Simulation summary

When a Zn atom (bonded to 5 O at 2.02 to 2.15 Å) in amorphous InGaZnO4 (defect-free, quenched sample 5) is calculated with LAK on r2SCAN geometries (remark: such values missed their lab check; a learned potential made the glass), the electric quadrupole interaction constant C_Q(⁶⁷Zn) is 4.3 MHz.